Computed values

When Sr₂Au₃Sn₄Bi in P-4m2, No. 115 is calculated with DFT-r2SCAN, the field gradient Vzz (Sr) is 1.96 ×10²¹ V/m², the field gradient's asymmetry (Sr) is 0.77, the quadrupole coupling size (Sr) is 14.5 MHz, the highest NQR line (Sr) is 2.29 MHz, the field gradient Vzz (Bi) is -37.2 ×10²¹ V/m² and the field gradient's asymmetry (Bi) is 0.00. We ran DFT-r2SCAN on LiSc₂MgHg₄ in R-3m, No. 166 and found that its field gradient Vzz (Li) is -0.01 ×10²¹ V/m², its field gradient Vzz (Sc) is 0.09 ×10²¹ V/m², its field gradient's asymmetry (Sc) is 0.00, its quadrupole coupling size (Sc) is 0.461 MHz, its highest NQR line (Sc) is 0.099 MHz and its field gradient Vzz (Mg) is 0.08 ×10²¹ V/m².